Computed values

Calculations on substitutional Cr in Ge-I (at the measured lattice, charge -1, spin 3/2, about C3v symmetry, nucleus: Ge with 3 Ge at 2.42 to 2.46 Å and 1 Cr at 2.46 Å, 2.46 Å from the atom with the most spin, mean of 3 alike) with HSE06 hybrid DFT (remark: may be spin-contaminated; sensitive to the k-mesh; the isotropic part lacks core polarization) yield a ⁷³Ge hyperfine principal value A1 (ordered by increasing magnitude) of 29.3 MHz, a ⁷³Ge A-tensor principal component (second largest in magnitude) of 29.4 MHz and a largest-magnitude principal value of the ⁷³Ge hyperfine tensor of 36.8 MHz.